Computed values

TlAlMo₂O₈ in P3̄m1, No. 164 by DFT (r2SCAN) (remark: has imaginary modes) → highest polar longitudinal frequency 1004 cm-1
BaCrO4 in P21/c by DFT (r2SCAN) → highest polar longitudinal frequency 1005 cm-1
Cs₂CuBr₄ in Pnma, No. 62 by r2SCAN+rVV10 and HSE06 → highest polar longitudinal frequency 251 cm-1
InGaSe₃ in Cmc2₁, No. 36 by r2SCAN and r2SCAN+rVV10 → highest polar longitudinal frequency 293 cm-1